Computed values

crystal & symmetry & method & result \\
\hline
TaNiCo & P63/mmc & DFT-PBEsol & E_form -0.2 eV per atom \\
In3AlSbP3 & Pm & DFT-r2SCAN & mean atomic volume 26 Å³ per atom \\